Computed values

* MnNiGa$_{4}$ in P4/mmm, No. 123: LDA density of electronic states g(E) within roughly 0.2 eV on either side of the Fermi level 0.496 states/eV per atom, spin polarisation in the vicinity of the Fermi level -14.91 %, maximum local spin moment 2.246 μB
* C$_{24}$H$_{12}$Cl$_{6}$ in P$\bar{1}$, No. 2: SevenNet-l3i5 (machine-learned potential) (remark: doubtful: it includes the strain energy of another functional's geometry) formation energy -0.01 eV atom⁻¹